First-principles data

Calculations on Si5GeP8 (space group Pm) with DFT-LDA yield a mean density of states in a window of roughly ±0.4 eV centred on E$_{F}$ of 0.146 states/eV per atom.

Calculations on Ga$_{2}$TeSe (space group P6$_{3}$mc) (-1.5% biaxial strain in the (0001) plane) with PBE+D3(BJ) (remark: without LO-TO splitting) yield a highest-frequency Γ mode without LO–TO splitting of 295 cm⁻¹.

With PET-OMat-S (machine-learned potential), we obtain for VWO$_{4}$ (space group P2$_{1}$/c) (-0.8% biaxial strain in the (010) plane) a volume of 11 Å3/atom.

Calculations on antiperovskite GaCr$_{3}$N (space group Pm$\bar{3}$m) with WC yield a volume of 11 Å3/atom.

With DFT (PBEsol), we obtain for Zn$_{8}$S$_{7}$Se (space group P3m1) (at 5 GPa) a volume of 19 Å3/atom.

With HSE06@PBE, we obtain for TaNbO5 (space group Cm) (-1.5% biaxial strain in the (001) plane) a theoretical band gap E$_{g}$ of 4.8 eV.

Calculations on MoSeTe (space group P6$_{3}$mc) with DFT-LDA yield a volume of 22 Å3/atom.

With DFT (PBEsol), we obtain for Al$_{3}$In$_{2}$As$_{5}$ (space group R3m) (-1.5% biaxial strain in the (0001) plane) a direction-averaged hole mass m$_{h}$ (harmonic mean) of 0.143 mₑ, a strain energy of 4.986 meV per atom and a mean biaxial stress (tension positive) of -2.156 GPa.

With SCAN, we obtain for InGaPSb (space group I-4m2) (remark: doubtful: it includes the strain energy of another functional's geometry) an energy relative to the ordered Pmm2 structure of 6.729 meV per atom.

With HSE06@PBE, we obtain for GaAlN2 (space group P3m1) (P3m1 order with 50% unlike pairs) a theoretical band gap E$_{g}$ of 4.2 eV.

Calculations on Al$_{4}$YInN$_{6}$ (space group P3m1) with DFT-LDA (remark: doubtful: it includes the strain energy of another functional's geometry) yield a formation energy from the elements of -1.4 eV per atom.

With DFT (PBEsol), we obtain for NiAs-type CrTe (space group P6$_{3}$/mmc) (-1.2% biaxial strain in the (11-20) plane) a net magnetization of 1.6 μ_B/atom. In the lab, unstrained CrTe (hexagonal pyrrhotite structure, P63/mmc) shows a saturation moment per atom of 1.2 μB (0 K).

Calculations on PbSbAsO6 (space group P-31c) (-2.4% biaxial strain in the (0001) plane) with MACE-MPA-0 (machine-learned potential) yield a strain energy of 14.75 meV per atom and a mean biaxial stress (tension positive) of -7.012 GPa.

Calculations on a 2D slab of MoWTe$_{4}$ with WC yield a work function φ of 4.5 eV.

With LAK, we obtain for In$_{8}$P$_{3}$As$_{5}$ (space group Pm) (Pm order with 42% unlike pairs) (remark: doubtful: it includes the strain energy of another functional's geometry) a configurational energy relative to the ordered Amm2 structure containing 42% unlike pairs of 0.023 meV per atom.

Calculations on Ni$_{6}$CoMn (space group Pmm2) with AM05 yield a mean density of states in a window of roughly ±0.2 eV centred on E$_{F}$ of 1.231 states/eV per atom, a spin polarization near the Fermi level of -59.39 % and a largest local magnetic moment (spin contribution) of 3.161 Bohr magnetons.

Calculations on Pd$_{2}$BaPSb (space group P4mm) (-1% biaxial strain in the (001) plane) with MACE-MPA-0 (machine-learned potential) yield a strain energy of 0.741 meV per atom and a mean biaxial stress (tension positive) of -0.513 GPa.

Calculations on PrCo2C2 (space group Fddd, #70) with DFT (PBE) yield a formation energy from the elements of -0.1 eV per atom.

Calculations on Al$_{2}$CuNi (space group R3m) (on the lattice of NiAgAl2) with DFT (PBE) yield a ρλ along the c-axis of 11.49 10⁻¹⁶ Ω m².

Calculations on Ag$_{6}$SiMoO$_{8}$ (space group R3) with HSE06 hybrid DFT yield a theoretical band gap E$_{g}$ of 2.1 eV.

Calculations on Mg2Hg3Zn3S8 (space group P3m1) (+2% biaxial strain in the (0001) plane) with DFT (PBE) yield a strain energy of 5.153 meV per atom and a mean biaxial stress (tension positive) of 1.818 GPa.

With DFT (PBEsol), we obtain for hcp Re a lowest optical-branch frequency at the BZ center (negative for an imaginary mode) of 95.82 cm⁻¹.

Calculations on alpha-LiAlO2 (space group R-3m) (+1% uniaxial strain along [0001], other dimensions held) with rigid-ion Morse (force field) yield a strain energy of 0.665 meV per atom and a uniaxial stress (tension positive) of 2.653 GPa.

Calculations on Ni$_{3}$Co$_{3}$FeMn (space group P$\bar{4}$m2) (+1.2% biaxial strain in the (001) plane) with DFT-LDA yield a mean density of states in a window of roughly ±0.2 eV centred on E$_{F}$ of 1.266 states/eV per atom, a spin polarization near the Fermi level of 14.80 % and a largest local magnetic moment (spin contribution) of 2.433 Bohr magnetons.